Cs2EuSnCl6 [Fm-3m]
functional: r2SCAN+rVV10
average volume per atom: 34.5 Å³ per atom